Calculated properties

* bare Ir(111), C atom (bonded to 3 H and N; one of 8 alike) of intact adsorbed Hf(NMe2)4, coverage 0.98 per nm²: r2SCAN ΔSCF on r2SCAN+rVV10 geometries (remark: not checked against measurements) core-level C 1s binding-energy shift (relative to C bonded to 3 H and N in gaseous Hf(NMe2)4, a mean over 8 such atoms, after adding the adsorbate-free surface's work function) -0.74 eV, initial-state part of the C 1s shift (relative to C bonded to 3 H and N in gaseous Hf(NMe2)4, a mean over 8 such atoms, after adding the adsorbate-free surface's work function) 1.56 eV, final-state (screening) part of the C 1s shift (relative to C bonded to 3 H and N in gaseous Hf(NMe2)4, a mean over 8 such atoms, after adding the adsorbate-free surface's work function) -2.30 eV
* reaction Ti(N(CH3)2)Cp(NH)* + H* → TiCp(NH)* + HN(CH3)2* on N/Ti-terminated TiN(100): rev-vdW-DF2 (remark: the saddle is only one stage's, and another may be higher; DFT didn't follow the whole path) Ti-N distance in the transition state (breaking bond) 2.16 Å, N-H distance in the transition state (forming bond) 1.36 Å, magnitude of the transition state's imaginary frequency (rigid slab) 1392 cm-1, net Bader charge on the adsorbate in the transition state 0.08 e, zero-point correction to the forward barrier 0.02 eV
* Rh(100) with adsorbed CHCHCCHCCH: rev-vdW-DF2 shortest bond from adsorbate C to surface Rh 1.98 Å, longest C-C bond length within the adsorbate 1.47 Å
* zincblende gallium(III) arsenide, point defect N_{i}, total spin moment of 1 μB in the 0 charge state and 0 μB in the -1 charge state: HSE06 (remark: such values missed their lab check) emission width at 0 K (hole capture at charge -1) 0.14 eV
* slab of Pca2_1 Hf0.5Zr0.5O2(111) in contact on both sides with the (111) surface of short-circuited iridium electrodes, 6 cation planes thick, ordered alloy, fcc Ir strained to fit the film, abrupt single-domain model, polarization counted from cubic fluorite, with 1 O removed for each outermost cation at its top interface, polarized toward the top interface: PBEsol on r2SCAN+rVV10 geometries (remark: not checked against measurements) out-of-plane electric field in the film (negative if it opposes the polarization) -3.8 MV/cm
* non-crystalline Ga-Zn oxide of metal composition Ga:Zn = 2:1, O atom (bonded to 2 Ga and 1 Zn; 2.79 Å from the defect) at interstitial H (charge -1; as H on metal; nearest metals Ga at 1.7 Å, Ga at 1.8 Å, Zn at 2.7 Å, Zn at 3.0 Å and Ga at 3.1 Å): r2SCAN (remark: such values missed their lab check; a learned potential made the glass; usually not the lowest form at this charge) quadrupole coupling C_Q of ¹⁷O 5.87 MHz, field-gradient asymmetry η 0.25
* pristine Ru(0001), band of the C-H stretch of CH3 bonded to N (the 2nd highest in wavenumber of 3 such; one mode per cell) at the reacting site after the step SiMe3* → SiMe2* + Me* (earlier: SiMe3(NMe2) dissociates at its bond to NMe2), 1.0 nm² surface cell: rev-vdW-DF2 (remark: such values missed their lab check in r2SCAN+rVV10; the product may have lower forms) harmonic wavenumber 2772 cm-1
* amorphous Ga-Zn oxide (Ga:Zn = 1:1), Ga atom (with a share of the trapped electrons; neighbours O at 1.91, 1.91 and 1.94 Å; nearest metal Ga at 2.49 Å; 1.78 Å from the defect) at an O vacancy holding one H (charge -1; as H on metal; the missing O was bonded to 2 Ga and 1 Zn; nearest metals Ga at 1.2 Å, Ga at 1.8 Å, Zn at 2.1 Å, Ga at 3.4 Å and Ga at 3.7 Å): HSE06 on r2SCAN geometries (remark: such values missed their lab check; a learned potential made the glass; metals trap two of the electrons) quadrupole coupling C_Q of ⁷¹Ga -22.7 MHz, field-gradient asymmetry η 0.48
* adsorbate-free (111) surface of CoSi2 with Si/Co/Si as its top three atomic layers, surface Si atom (bonded to 3 Co and 3 Si, and to Cl and Mo of the adsorbate; 0.2 Å below the adsorbate-free surface's top heavy atom) beside intact adsorbed MoCl5, at a coverage of 0.91/nm²: RPBE ΔSCF on r2SCAN+rVV10 geometries (remark: its lab check passed, but had no case like this; at best metastable, as a reacted form is lower) core-level Si 2p3/2 binding energy (from the Fermi level, calibrated to one measured line) 99.41 eV, core-level Si 2p3/2 binding-energy shift (relative to the substrate's own line) -0.08 eV
* monoclinic hafnia, (C_{O}–La_{Hf}) defect complex, O site, CN = 4 (Hf), d_avg = 2.20 Å, M = 0 μB (q = -1), 1 μB (q = -2), metastable at q = -2: r2SCAN (remark: a lower electronic state was found; from an extrapolated curve; such barriers missed their lab check, and real ones can be far lower) Marcus capture barrier (electron capture at charge -1) 0.04 eV
* clean AlAs(110) surface, neutral S atom on As's site, 1.36 nm² supercell: HSE06-D3(BJ)//r2SCAN+rVV10 (remark: r2SCAN+rVV10 missed its lab check; its electronic state is in doubt; may include the trapping of the dopant's carrier) segregation energy from the sixth atomic layer to the top atomic layer (negative if favourable) -0.91 eV, segregation energy from the sixth atomic layer to the second atomic layer (negative if favourable) -0.13 eV, segregation energy from the sixth atomic layer to the third atomic layer (negative if favourable) -0.31 eV, segregation energy from the sixth atomic layer to the fourth atomic layer (negative if favourable) -0.25 eV
* SiH3 adsorbed on Mo(110) precovered with 1.7 acac per nm², 1.75 nm² cell, acac: acetylacetonate: RPBE//rev-vdW-DF2 (remark: the same calculation in rev-vdW-DF2 missed its lab check on clean surfaces; an adsorbed state may be short-lived; the search may have missed a lower arrangement of the layer) formation energy (against SiH4(g) and H2(g)) -1.52 eV
* IrO2 (space group P42/mnm), K on Ir's site, rich limits set by the pure elements or spontaneous vacancies, ignoring other compounds: PBEsol on r2SCAN geometries (remark: not checked against measurements) solution energy (Ir-rich, K from bulk K) 2.40 eV, solution energy (O-rich, K from bulk K) -0.25 eV
* wurtzite gallium(III) nitride, (Ca_{Ga}–P_{N}) defect complex, charge 0, spin 1/2, about C3v symmetry, nucleus: Ga with 4 N at 1.96 to 1.97 Å, 3.06 Å from the atom with the most spin: r2SCAN on HSE06 geometries quadrupole coupling eQVzz/h of ⁶⁹Ga 1.30 MHz, net spin on the atom (in its Voronoi cell) -0.001 electrons
* Ni-for-Co substitution at the coincidence-site-lattice interface of CoSi2(111) (Si-terminated) and β-Si3N4(0001), substituting at the most open Co lattice site, areal density one solute per 0.49 nm², 4:1 cell matching, rotation angle 0°, Si3N4 in-plane strains of -1.2% and -1.2%: r2SCAN (remark: not checked against measurements; an idealized interface, with no sites tried inside the Si3N4; depends on the coverage, as the cell is narrow) segregation energy from a substitutional site in bulk CoSi2 (negative if bound) -0.16 eV
* a free-standing (001) film of 6 cation layers cut from monoclinic (P21/c) HfO2, 2×1 cell, bare, doped with 1 Be for Hf and 1 O vacancy per 53 Å² cell, dopants in the outermost cation layer: r2SCAN+rVV10 (remark: not checked against measurements) mean change on doping in the bond vectors of cation layer 1 (counted from the face near the dopants) 0.55 Å, mean change on doping in the bond vectors of cation layer 2 (counted from the face near the dopants) 0.14 Å, mean change on doping in the bond vectors of cation layer 3 (counted from the face near the dopants) 0.03 Å, mean change on doping in the bond vectors of cation layer 4 (counted from the face near the dopants) 0.01 Å, mean change on doping in the bond vectors of cation layer 5 (counted from the face near the dopants) 0.00 Å, mean change on doping in the bond vectors of cation layer 6 (counted from the face near the dopants) 0.00 Å
* second transition state in the aqueous cleavage of the Hf-O bond of HfF3-OSi(OH)3 (a cluster model of a silicate of Hf) by HF2⁻, 3 further explicit waters, etchant at 1 mol/L, a path on which the metal first binds the new group; at this point: Hf-F forms and H transfer: ωB97M-V/SMD//B3LYP-D4 Hf-O Wiberg bond order (bond to the leaving group) 0.67, intrinsic atomic orbital charge on the central Hf 1.84 e, intrinsic atomic orbital charge on the leaving O -0.99 e, Hf-F Wiberg bond order (forming bond) 0.12
* rutile stannic oxide (space group P4_2/mnm), point defect Pt_{Sn}, total spin moment of 1 μB in the +1 charge state and 0 μB in the 0 charge state: DD-r2SCAN mass-weighted displacement ΔQ between the charge states (+1/0) 1.21 amu^½ Å, largest displacement of an atom between the charge states (+1/0) 0.08 Å
* the reaction MoO2Br2* + SiI3* → MoO2Br* + SiBrI3* on Si-terminated hexagonal MoSi2(10-11): harmonic transition-state theory on optB88-vdW//rev-vdW-DF2 (remark: the same calculation in rev-vdW-DF2 missed its lab check on barriers; the surface itself rearranges; close to its periodic image, so may depend on the cell's size; further bonds break past the saddle) log10 of the backward rate constant in s⁻¹ (300 °C, per site at unit coverages) 10.3
* [Ru(C2H3O2)(H2O)5]⁺(aq) + C2H3O2⁻(aq) ⇌ [Ru(C2H3O2)2(H2O)4](aq) + H2O, ligand, in any protonation state: acetate: ωB97M-V/SMD//B3LYP-D4 with 12 explicit outer waters plus a DLPNO-CCSD(T) correction found without them (remark: the same calculation in ωB97M-V/SMD missed its lab check; the method's mean absolute error on like measurements is 2.3 log units) log10 of the binding constant at 25 °C 5.2
* wurtzite AlN (space group P63mc), Li on Al's site, charge 0, spin 1, about Cs symmetry, nucleus: Al with 4 N at 1.87 to 1.89 Å, 1.89 Å from the atom with the most spin, mean of 2 alike: HSE06 (remark: the isotropic part lacks core polarization) principal ²⁷Al hyperfine value (smallest in size) -12.6 MHz, principal ²⁷Al hyperfine value (middle in size) -14.3 MHz, principal ²⁷Al hyperfine value (largest in size) -14.7 MHz
* α-aluminum oxide, (Mg_{Al}–Y_{Al}) defect complex, lowest formation energy configuration for each q: r2SCAN (remark: its two charges lie on unlike sites or axes; not checked against measurements) transition level above valence band (0/-1) 0.53 eV, pressure coefficient of the transition level's height above the valence band (0/-1) 8 meV/GPa, pressure coefficient of the transition level's depth below the conduction band (0/-1) 42 meV/GPa
* a free-standing (100) film of 6 cation layers cut from polar orthorhombic (Pca21) Hf0.5Zr0.5O2, polar axis c, Hf and Zr in alternate planes, 1×2 cell, bare, doped with 2 Sm for Hf and 1 O vacancy per 51 Å² cell, dopants in the middle layers: one-shot HSE06 on r2SCAN+rVV10 orbitals and geometries (remark: not checked against measurements; the doped film is only metastable; includes a rearrangement of a face) solution energy (taking up bixbyite Sm2O3 and giving off monoclinic HfO2) 0.687 eV per Sm
* Si dangling bond (three O back bonds) near the SiO2/Si(001) interface (model 2), 2.6 Å into the amorphous SiO2 from interface 1, total charge 0, reaction: Si• + H2O → Si-OH + H: LC-ωPBE + transition-state theory with a kT/h prefactor (remark: one path at one site in one model; the bonds that change differ from those named; the products have a lower arrangement; not checked against measurements) log10 of the zero-point-corrected reverse rate per second (at 125 °C) -3.2, log10 of the zero-point-corrected reverse rate per second (at 400 °C) 3.6
* hydroxylated α-cristobalite SiO2(101) (single silanols, 4.9 OH/nm²), band of the O-H stretch of weakly hydrogen-bonded OH bonded to Si (one mode per cell) at the reacting site before the step O-Hf(C5H5)(OH)2* + H2O → O-Hf(OH)3* + CpH (earlier: HfCp(NMe2)3 binds at O-H and loses NMe2 as HNMe2, then H2O replaces the grafted group's NMe2 with OH, releasing HNMe2 (twice)), 1.6 nm² surface cell: r2SCAN+rVV10 (remark: not checked against measurements) infrared intensity (per cell, field normal to the surface) 9.5 km/mol
* TiSi2(131) surface step Ti(CH3)2(ad) → Ti(CH2)(CH3)(ad) + H(ad) (Strukturbericht C54, Si/Ti-terminated, cell edges a < b < c): rev-vdW-DF2 (remark: this method puts whole depositions too far uphill) reaction energy (each species adsorbed separately) 0.57 eV
* Al2SiO5/GaN(0001), added Cl atom (bonded to 1 Ga at 2.19 Å and 1 Al at 2.58 Å with an angle of 138°; 0.9 Å into the amorphous Al2SiO5 from the interface at the Ga face (0001) of GaN) at a Ga dangling bond (backed by three N) with added Cl (charge 0; 0.1 Å into the GaN from the interface at the Ga face (0001) of GaN) in a stack: HSE06 ΔSCF (remark: atoms' shifts narrowly missed their lab check; one small model of the interface; includes a wider rearrangement of the stack) core-level Cl 2p3/2 binding energy (from the valence band maximum of GaN, calibrated to one measured line) 196.61 eV
* β-Ga2O3 (space group C2/m), Mg on Ga's site next to S on O's site, charge 0, spin 1/2, on the O site with 3 Ga at a mean 1.91 Å and the Ga site with 6 O at a mean 2.00 Å, about C1 symmetry, nucleus: Ga with 5 O at 1.93 to 2.08 Å and 1 S at 2.33 Å, 2.33 Å from the atom with the most spin: r2SCAN on HSE06 geometries (remark: this charge is never the stable one; the isotropic part lacks core polarization; in a test radical the isotropic part was over 25% off the all-electron value) isotropic ⁶⁹Ga hyperfine coupling a -45.7 MHz, axial ⁶⁹Ga hyperfine coupling b (A∥ = a + 2b) -1.13 MHz
* unsupported ultrathin film of rutile-phase TiO2 (P42/mnm) consisting of 6 cation planes parallel to (110), 2×1 in-plane supercell, bare slab, 1 Al replacing Ti plus 1 F replacing O in a 38 Å² cell, dopants in the topmost cation layer: one-shot HSE06 on r2SCAN+rVV10 orbitals and geometries (remark: the same calculation in r2SCAN+rVV10 missed its lab check) segregation energy from the film's middle (negative if favorable) -0.088 eV per Al
* clean Si(001)-2×1, band of the Si-H stretch of SiH2 bonded to two Si (2 modes per cell) at the reacting site after the step Si2H6(g) → Si2H5* + H* (at the two atoms of one dimer (bare Si and bare Si)), 2.4 nm² cell: r2SCAN+rVV10 (remark: not checked against measurements; the product may have lower forms) infrared intensity (per cell, field normal to the surface) 12 km/mol
* aqueous cleavage of the Si-Sb bond of SiF3-SbH2 (a cluster model of antimony-doped silicon) by F⁻, 3 additional explicit water molecules, 1 M etchant, associative mechanism: ωB97M-V/SMD//B3LYP-D4 (remark: this method missed its lab check) Gibbs energy of the fourth transition state relative to the separated reactants (H transfer, 25 °C) -4.8 kJ/mol, Gibbs energy of the product complex relative to the separated reactants (25 °C) -103.2 kJ/mol
* sinoite (disilicon dinitride oxide), cobalt hopping between interstitial positions, path: the lowest for long-range travel along one line, charge 0: PBEsol (remark: a rival form or path lies close; the supercell may bias an open shell's anisotropy; not checked against measurements) slope of the migration barrier with tensile biaxial strain in the (001) plane 21 meV/%, slope of the migration barrier with tensile strain under uniaxial stress along [100] -11 meV/%